a-InGaO (In:Ga = 1:2), O atom (of a hydroxyl; neighbours Ga at 1.97 Å (which has 4 O), Ga at 1.98 Å (5 O), In at 2.42 Å (6 O); H at 0.998 Å; 1.0 Å from the defect) at interstitial H (charge -1; as a hydroxyl; nearest metals Ga at 2.3 Å, Ga at 2.5 Å, Ga at 2.5 Å, Ga at 2.6 Å and In at 3.0 Å)
functional: r2SCAN
remark: not checked against measurements; a learned potential made the glass; metals trap two of the electrons, and in HSE06 such forms are almost never as stable as charge +1; includes a lasting rearrangement of the glass; without the cell's charged background, about 0.2 eV higher per unit of positive charge; with the core hole its sign may differ
initial-state O 1s binding energy relative to the average for oxygen in the defect-free film: 1.63 eV
initial-state O 1s core-level binding energy shift relative to the same atom in the defect-free structure: 1.08 eV

H interstitial close to the Si(001)/HfSiO4 interface, 0.6 Å into the Si from interface 1, the upper (001) face of Si against HfSiO4, bonded to 1 O at charge +1, bonded to 2 Hf at charge -1
functional: HSE06
remark: one site in one model; its depth differs with its charge; this method missed its lab check
U_eff = E(q+1) + E(q−1) − 2E(q) at q = 0: -1.59 eV

antipolar orthorhombic (Pbca) ZrO2 with Ga on 12.5% of the cation sites and compensating vacancies on 3.12% of the O sites, clamped to the polar phase's (111) plane at +2% biaxial strain, in its own lowest orientation, one quasi-random Zr28Ga4O62 cell
functional: HSE06 on r2SCAN+rVV10 geometries
remark: not checked against measurements; the polar phase is strongly distorted
energy above the polar Pca2_1 film: 58.3 meV per formula unit

isolated Sb adatom on Al(100)
functional: transition-state theory on RPBE with r2SCAN+rVV10's prefactor
remark: the same calculation in r2SCAN+rVV10 missed its lab check on barriers
single-path hopping rate in the most favourable direction at 25 °C: 26 s⁻¹
single-path hopping rate in the most favourable direction at 100 °C: 3900 s⁻¹
single-path hopping rate in the most favourable direction at 250 °C: 1.2e+06 s⁻¹
single-path hopping rate in the most favourable direction at 400 °C: 2.9e+07 s⁻¹

β-SiC, Ga-on-C substitution (Ga_C), charge state -1
functional: PBEsol (partly with r2SCAN force constants) + T-matrix
remark: not checked against measurements; the defect's scattering is probably a little low; a charged defect's resonance can depend on the cell's size
lowest resonance frequency of phonon scattering from scattering phase shifts, sharp and broad resonances alike: 4.6 THz

amorphous oxide with a metal composition of In:Ga:Zn = 1:2:1, O atom (bonded to 2 Ga and 2 Zn; 3.81 Å from the defect) at interstitial H (charge -1; as a hydroxyl; nearest metals Zn at 2.3 Å, Zn at 2.4 Å, Ga at 2.6 Å, Zn at 2.8 Å and Ga at 3.1 Å)
functional: r2SCAN
remark: not checked against measurements; a learned potential made the glass; metals trap two of the electrons, and in HSE06 such forms are almost never as stable as charge +1; without the cell's charged background, about 0.2 eV higher per unit of positive charge; with the core hole its sign may differ
initial-state O 1s binding energy relative to the average for oxygen in the defect-free film: 0.30 eV
initial-state O 1s core-level binding energy shift relative to the same atom in the defect-free structure: 0.02 eV

cubic SrTiO3 (Pm-3m) with Hf/(Hf+Ti) = 3.7% (6.2×10²⁰ cm⁻³), regularly spaced neutral dopants, constrained to the pristine r2SCAN cell, no SO coupling
functional: LAK on r2SCAN geometries
remark: not checked against measurements; forms that distort the whole host were lower
dopant-induced VB edge shift (host-core reference): -0.015 eV
band-unfolding weight of the VBM state: 100 %
VBM weight on Hf: 0.0 %
E_C(doped) − E_C(undoped) with the host cores aligned: 0.021 eV
conduction-band-edge spectral weight after doping: 89 %
Hf-projected weight of the conduction-band edge: 0.2 %

bare m-ZrO2(-111) surface, F atom (bonded to C; F-C 1.31 Å; one of 2 alike) of intact adsorbed hexafluorobutadiene, adsorption density 0.75 nm⁻²
functional: r2SCAN on r2SCAN+rVV10 geometries
remark: at best metastable, as a reacted form is lower
ground-state q_Bader(F): -0.65 e
net Bader charge of the core-ionized fluorine atom, core-hole charge included: 0.07 e
Bader electrons gained by the adsorbate upon core-hole creation (overestimates the charge transfer): 0.18

ordered In0.5Al0.5P (P-4m2, tetragonal), As-on-In substitution (As_In)
functional: r2SCAN
nearest-neighbor As-P distance (charge state -1): 2.45 Å
off-center displacement of As (charge state -1): 0.51 Å
nearest-neighbor As-P distance (charge state -2): 2.40 Å
off-center displacement of As (charge state -2): 0.86 Å

sapphire (Al2O3), Nb-on-Al substitution (Nb_Al), charge 0, spin 1, about C3 symmetry, nucleus: Al with 6 O at 1.82 to 1.99 Å, 3.24 Å from the atom with the most spin, mean of 3 alike
functional: DD-PBE0 on HSE06 geometries
remark: the isotropic part lacks core polarization
a_iso(²⁷Al): 7.47 MHz
²⁷Al anisotropic hyperfine constant b (A∥ = a + 2b): 0.67 MHz

RhSi (Pnma, orthorhombic), In impurity, chemical potentials bounded by the elemental phases or spontaneous vacancy formation, competing compounds not considered
functional: RPBE on r2SCAN geometries
remark: not checked against measurements
activation energy for interstitial diffusion at equilibrium under Rh-rich conditions, referenced to the most stable site: 5.18 eV
activation energy for interstitial diffusion at equilibrium under Si-rich conditions, referenced to the most stable site: 4.13 eV

hydroxylated α-cristobalite SiO2(101) with 4.9 single silanols per nm², reaction O-Co(C5H5)* + MeOH → O-Co(OMe)* + CpH (co-reactant's ligand exchange; following O-H* + CoCp2 → O-Co(C5H5)* + CpH; the grafted Co is bonded to one O and one OH of the surface), cell cross-section 1.63 nm² parallel to the surface
functional: r2SCAN+rVV10
remark: this method missed its lab check on barriers; a spin crossing wasn't calculated; its electronic state is in doubt; the reference surface isn't in its lowest form; the reference surface relaxed to a lower form
activation barrier from the adsorbed state: 1.00 eV
effective energy barrier including the desorption step (largest climb from any state to any later state): 1.49 eV